Crystal; System; Theory; Remark; Minimum N–H bond length [angstrom]; Maximum N–H bond length [angstrom]; N-Si bond distance [angstrom]; Length of the N-Hf bond to the adsorbed species [angstrom]
NH₂/NH-terminated β-Si₃N₄(0001) with 6.0 NH₂ nm⁻² and 6.0 NH nm⁻²; "surface N atom (bonded to 2 H and Si, and to Hf of the adsorbate; 0.2 Å above the adsorbate-free surface's top heavy atom) beside the adsorbed product of the step N-H* + Hf(NEtMe)4 → N-Hf(NEtMe)3* + HNEtMe, θ = 0.67 nm⁻²"; r2SCAN+rVV10; the product may have lower forms; 1.01; 1.02; 1.76; 2.64